DFT results

At the hybrid DFT (HSE06) level, K$_5$Cd$_3$F$_{12}$ (space group P$\bar{6}$2m, #189) shows a computed band gap in one spin channel of 6.80 eV.